First-principles data

α-GaN, Pt_Ga center, 0 charge state, S = 3/2, near-C3v symmetry
functional: HSE
total gallium spin population: 0.10 electrons
total nitrogen spin population: 1.34 electrons
total platinum spin population: 1.56 electrons

InGaZnO4 (P2/m), Hf on In's site next to a vacancy of Ga, Ga and Zn ordered in rows, charge -1, spin 1/2, on the In site with 6 O at a mean 2.19 Å, about C1 symmetry
functional: r2SCAN on HSE06 geometries
total gallium spin population: -0.01 electrons
total hafnium spin population: 0.00 electrons
total indium spin population: 0.00 electrons
total oxygen spin population: 0.97 electrons
total zinc spin population: 0.04 electrons